Simulation summary

Calculations on a film of Pt(111) on PbF₂(111) (fluorite structure) with r2SCAN+rVV10 with HSE06 band edges yield an electron injection barrier of 3.32 eV.
With r2SCAN with HSE06 band edges, we obtain for Co2B on α-Ga2O3(0001) (remark: this method failed its lab check) an electron injection barrier of 0.71 eV and a hole injection barrier of 3.91 eV.
Calculations on a Mo₅Si₃(110) (I4/mcm)/SiO₂(011̄1) (P3₂21) stack with r2SCAN+rVV10 with HSE06 band edges (remark: this method failed a lab check: a barrier's change between two metals on one substrate) yield an electron injection barrier of 3.73 eV and a hole injection barrier of 4.14 eV.
Calculations on NiSi₂(110) film on Si(110) substrate, W on the Ni site at the interface (1.59×10¹⁴ per cm²) with r²SCAN (remark: another sort of site lies lower; a nearly equal site gives another shift; an idealized interface; this method failed its lab check) yield an electron Schottky barrier height of 0.33 eV and a hole barrier height of 0.45 eV.